Calculated properties

amorphous InGaZnO4 with 6.9 OH/nm², band of the Al-O stretch of OH bonded to Al (mixed with the Al-O stretch of O bonded to Al, Ga and Zn; the higher in wavenumber of 2 such; one mode per cell) at the reacting site after the step O-AlMe(OiPr)* + H2O → O-Al(OH)(OiPr)* + CH4 (earlier: AlMe2(OiPr) monomer binds at O-H and loses Me as CH4), 1.2 nm² per periodic cell by rev-vdW-DF2 (remark: not checked against measurements; one small patch, and a learned potential made the glass; the product may have lower forms) => IR intensity per cell with the field normal to the surface 110 km/mol
Q³ α-cristobalite SiO2(101) surface (4.9 SiOH nm⁻²), band of the Si-O stretch of OH bonded to Si (mixed with the wag of SiH2 bonded to N and O; the lower in wavenumber of 2 such; 2 modes per cell) at the reacting site after the step O-SiMe3* + SiH2(NEt2)2 → O-SiH2(NEt2)* + SiMe3(NEt2) (earlier: SiMe3(NMe2) binds at O-H and loses NMe2 as HNMe2), 1.6 nm² per periodic cell by r²SCAN+rVV10 (remark: not checked against measurements; the product may have lower forms) => IR intensity per cell with the field normal to the surface 62 km/mol
β-Si3N4(0001) with 6.0 NH2/nm² and 6.0 NH/nm², band of the scissor of NH2 bonded to Si (3 modes per cell) at the reacting site before the step N-H* + RuCp2 → N-Ru(C5H5)* + CpH, 1.5 nm² per periodic cell by GGA-PBEsol (remark: not checked against measurements; rough, from few k-points) => IR intensity per cell summed over both in-plane directions 29 km/mol
amorphous Al2O3 with 7.2 OH/nm², band of the O-H stretch of OH bonded to two Al (the higher in wavenumber of 2 such; one mode per cell), 1.1 nm² per periodic cell by GGA-PBEsol (remark: not checked against measurements; one small patch, and a learned potential made the glass) => IR intensity per cell with the field normal to the surface 31 km/mol
hydroxylated monoclinic HfO2(-111) slab carrying 2.3 bridging and 2.3 terminal OH groups per square nanometer, band of the bend of OH bonded to Hf (one mode per cell) at the reacting site before the step O-H* + MoOCl4 → O-MoOCl3* + HCl, 1.3 nm² per periodic cell by rev-vdW-DF2 (remark: not checked against measurements; other bonds also changed, which the equation doesn't show) => IR intensity per cell with the field normal to the surface 21 km/mol
pristine Si(100) in the p(2×2) asymmetric-dimer structure, band of the C-H stretch of CH3 bonded to N (the lower in wavenumber of 2 such; one mode per cell) at the reacting site after the step HfCp(NMe2)3 → Hf(C5H5)(NMe2)2* + NMe2*, 1.2 nm² per periodic cell by GGA-PBEsol (remark: not checked against measurements; the product may have lower forms; rough, from few k-points) => IR intensity per cell summed over both in-plane directions 250 km/mol
Ir(111) + 1/4 ML O (fcc hollows, 2×2), band of the C-H stretch of CH bonded to two C and Ru (the lower in wavenumber of 2 such; one mode per cell) at the reacting site after the step RuCp2 → C10H9Ru* + H* (RuCp2 dissociates at a C-H bond of a ring), 1.0 nm² per periodic cell by rev-vdW-DF2 (remark: not checked against measurements; the product may have lower forms) => IR intensity per cell with the field normal to the surface 0.1 km/mol
p(2×2)-O on Ru(0001) at a quarter monolayer in hcp hollows, band of the in-plane vibration of H bonded to three Ru (the lower in wavenumber of 2 such; one mode per cell) at the reacting site after the step Pt(MeCp)Me3 → C9H15Pt* + H* (Pt(MeCp)Me3 dissociates at a C-H bond of the ring's methyl), 1.0 nm² per periodic cell by rev-vdW-DF2 (remark: not checked against measurements; the product may have lower forms) => IR intensity per cell with the field normal to the surface 0.1 km/mol
clean (110) surface of molybdenum, band of the rock of CH3 bonded to three Mo (the higher in wavenumber of 2 such; one mode per cell) at the reacting site after the step Pt(MeCp)Me3 → Pt(MeCp)Me2* + Me*, 1.1 nm² per periodic cell by rev-vdW-DF2 (remark: not checked against measurements; other bonds also changed, which the equation doesn't show; the product may have lower forms) => IR intensity per cell with the field normal to the surface 0.5 km/mol
bare (10-10) surface of GaN, band of the Ga-N stretch of N bonded to three Ga and Hf (one mode per cell) at the reacting site after the step Hf(NMe2)4 → Hf(NMe2)3* + NMe2*, 1.0 nm² per periodic cell by r²SCAN+rVV10 (remark: not checked against measurements; the product may have lower forms) => IR intensity per cell with the field normal to the surface 51 km/mol
OH-functionalized 4H-SiC(0001) with one group per top-layer Si atom, band of the O-H stretch of hydrogen-bonded OH bonded to Si (7 modes per cell) at the reacting site before the step O-H* + Hf(NMe2)4 → O-Hf(NMe2)3* + HNMe2, 1.0 nm² per periodic cell by rev-vdW-DF2 (remark: not checked against measurements; an idealized termination) => IR intensity per cell with the field normal to the surface 68 km/mol
hydroxylated m-ZrO2(001) (7.5 μ-OH per nm²), band of the Hf-Cl stretch of Cl bonded to Hf (2 modes per cell) at the reacting site after the step O-H* + HfCl4 → O-HfCl3* + HCl, 1.1 nm² per periodic cell by r²SCAN+rVV10 (remark: not checked against measurements; the product may have lower forms; less sure, as it couples to atoms that were held) => IR intensity per cell with the field normal to the surface 22 km/mol